| Crystal | System | Functional | Remark | Free-surface segregation energy from a substitutional site in bulk Cu (negative if bound) (solute on the Cu fracture surface) [eV] |
|---|---|---|---|---|
| P at the Cu(111)/TaN(0001) coincidence interface with N-terminated WC-type TaN | 1 solute per 0.66 nm², 4:3 surface unit cell match, twist angle 30°, TaN strain -0.6% and -0.6% | r2SCAN | not checked against measurements; an idealized interface, with no sites tried inside the TaN; the fracture surfaces are metastable | -1.00 |